## ordered In₀.₅Al₀.₅Sb [R3m], +0.8% [112̄0] uniaxial strain
PET-OMAD-S (machine-learned potential) results
energy difference ΔE with respect to the unstrained lattice: 0.382 meV/atom
uniaxial tensile stress (negative in compression): 0.493 GPa

## ordered Ga₀.₇₅Al₀.₂₅N [P3m1], biaxial ε∥ = -2.4%, (0001) plane
PET-MAD-S 1.6 (machine-learned potential) results
energy difference ΔE with respect to the unstrained lattice: 18.39 meV/atom
mean in-plane normal stress in the tension-positive convention: -11.46 GPa

## stannite CdCu₂S₄Sn [I4̄2m], +2.4% [001] uniaxial strain
BEEF-vdW results
energy difference ΔE with respect to the unstrained lattice: 1.479 meV/atom
uniaxial tensile stress (negative in compression): 0.949 GPa

## AlIn₂N₃ [P3m1], uniaxially strained by -1.5% along [0001], zero transverse strain
SevenNet-0+D3(BJ) (machine-learned potential) results
energy difference ΔE with respect to the unstrained lattice: 3.056 meV/atom
uniaxial tensile stress (negative in compression): -4.734 GPa

## NiAs-type BaO, biaxial ε∥ = -3%, (112̄0) plane
DFT (LDA) results
energy difference ΔE with respect to the unstrained lattice: 15.55 meV/atom
mean in-plane normal stress in the tension-positive convention: -4.030 GPa

## ordered ZnS₀.₄Se₀.₂Te₀.₄ [Cm], biaxial ε∥ = +1%, (001) plane
SevenNet-0 (machine-learned potential) results
energy difference ΔE with respect to the unstrained lattice: 1.016 meV/atom
mean in-plane normal stress in the tension-positive convention: 0.664 GPa

## CGe₃Si₂ [P3m1], biaxial ε∥ = +1%, (101̄0) plane
HISS results
energy difference ΔE with respect to the unstrained lattice: 2.754 meV/atom
mean in-plane normal stress in the tension-positive convention: 2.439 GPa

## ordered Sc₀.₅Al₀.₅N [I4₁/amd], biaxial ε∥ = -3%, (110) plane
PET-OMat-S (machine-learned potential) results
energy difference ΔE with respect to the unstrained lattice: 31.41 meV/atom
mean in-plane normal stress in the tension-positive convention: -17.26 GPa

## PdTa [P4/nmm], +0.8% [100] uniaxial strain
EAM (force field) results
energy difference ΔE with respect to the unstrained lattice: 0.186 meV/atom
uniaxial tensile stress (negative in compression): 0.451 GPa

## rhombohedral S₂W, (0001)-plane biaxial strain: +4.5%, cell clamped out of plane
GFN1-xTB (tight binding) results
remark: doubtful: it relaxed to a cell whose proportions differ from the given one's by over 8%
energy difference ΔE with respect to the unstrained lattice: 48.67 meV/atom
mean in-plane normal stress in the tension-positive convention: 9.369 GPa

## Cu₂O₂Sr [I4₁/amd], +2% [001] uniaxial strain
DFT-PBEsol results
energy difference ΔE with respect to the unstrained lattice: 2.384 meV/atom
uniaxial tensile stress (negative in compression): 2.645 GPa

## RuRhPtAl3 [Amm2], +3% biaxial strain in the (001) plane, other dimensions held
PET-OMAD-S (machine-learned potential) results
energy difference ΔE with respect to the unstrained lattice: 30.90 meV/atom
mean in-plane normal stress in the tension-positive convention: 11.46 GPa

## ordered Zr₀.₅Ti₀.₅Te₂ [P2/m], -3% [001] uniaxial strain
r²SCAN+D3(BJ) results
energy difference ΔE with respect to the unstrained lattice: 6.506 meV/atom
uniaxial tensile stress (negative in compression): -2.413 GPa

## GeO₄Zr [Cmmm], uniaxially strained by -2.25% along [100], zero transverse strain
DFT (r2SCAN) results
energy difference ΔE with respect to the unstrained lattice: 9.180 meV/atom
uniaxial tensile stress (negative in compression): -11.44 GPa

## ordered Ge₀.₂₅Sn₀.₆₂₅Si₀.₁₂₅ [Cmm2], biaxial ε∥ = -3%, (001) plane
SevenNet-0 (machine-learned potential) results
energy difference ΔE with respect to the unstrained lattice: 12.80 meV/atom
mean in-plane normal stress in the tension-positive convention: -2.111 GPa

## SeZr₂ [P6₃/mmc], (112̄0)-plane biaxial strain: +1.5%, cell clamped out of plane
PET-MAD-S 1.6 (machine-learned potential) results
energy difference ΔE with respect to the unstrained lattice: 7.526 meV/atom
mean in-plane normal stress in the tension-positive convention: 3.630 GPa

## ClNaO₂ [C2/c], +1% [001] uniaxial strain
DFT (r2SCAN) results
energy difference ΔE with respect to the unstrained lattice: 0.239 meV/atom
uniaxial tensile stress (negative in compression): 0.521 GPa

## AlKSeTe [I2₁2₁2₁], uniaxially strained by +3.6% along [010], zero transverse strain
r²SCAN+SOC results
energy difference ΔE with respect to the unstrained lattice: 6.787 meV/atom
uniaxial tensile stress (negative in compression): 1.775 GPa

## Al₄GaN₂P₃ [I4̄m2], biaxial ε∥ = -2.4%, (001) plane
PET-OMat-S (machine-learned potential) results
energy difference ΔE with respect to the unstrained lattice: 8.656 meV/atom
mean in-plane normal stress in the tension-positive convention: -3.745 GPa

## monoclinic Ag₂CO₃, biaxial ε∥ = -0.75%, (010) plane
DFT (r2SCAN) results
energy difference ΔE with respect to the unstrained lattice: 0.403 meV/atom
mean in-plane normal stress in the tension-positive convention: -0.690 GPa

## SrPbF6 [R-3], +4.5% shear strain between [1-100] and [11-20]
DFT-PBEsol results
energy difference ΔE with respect to the unstrained lattice: 1.417 meV/atom
shear stress τ: 0.473 GPa

## STeW [R3m], biaxial ε∥ = -1.5%, (0001) plane
r²SCAN+D3(BJ) results
energy difference ΔE with respect to the unstrained lattice: 6.993 meV/atom
mean in-plane normal stress in the tension-positive convention: -3.517 GPa

## rutile-type ZrO2 [P42/mnm], +3% biaxial strain in the (001) plane, other dimensions held
DFT (r2SCAN) results
energy difference ΔE with respect to the unstrained lattice: 28.65 meV/atom
mean in-plane normal stress in the tension-positive convention: 11.38 GPa

## Ta2O5 [C2/m], +2% biaxial strain in the (100) plane
AM05 results
energy difference ΔE with respect to the unstrained lattice: 6.244 meV/atom
mean in-plane normal stress in the tension-positive convention: 2.744 GPa